A Hf vacancy (V_{Hf}) in monoclinic hafnium oxide (P21/c) (charge +1, spin 1/2, about C1 symmetry, nucleus: O with 3 Hf at 2.08 to 2.19 Å and 1 O at 2.19 Å, 2.19 Å from the atom with the most spin) was studied in r2SCAN on HSE06 geometries (remark: a lower, rearranged state exists; the state is in doubt; in a test radical the isotropic part was over 25% off the all-electron value), where its isotropic hyperfine interaction with the oxygen-17 nucleus equals -66.9 MHz and its ¹⁷O dipolar hyperfine coupling T (A∥ = a_iso + 2T) equals -48.5 MHz.

Fe incorporated on the Si sublattice (Fe_{Si}) in alpha-quartz silica (P3221) (charge 0, spin 2, about C2 symmetry, nucleus: O with 2 Si at 1.61 Å, 3.97 Å from the atom with the most spin, mean of 2 alike) was studied in HSE06 hybrid DFT, where its isotropic hyperfine interaction with the oxygen-17 nucleus equals -0.48 MHz, its ¹⁷O dipolar hyperfine coupling T (A∥ = a_iso + 2T) equals -0.24 MHz, its ¹⁷O quadrupolar coupling constant CQ equals -5.35 MHz, its electric field gradient asymmetry parameter equals 0.20 and its spin density integrated over the atom's Voronoi cell equals 0.001 electrons.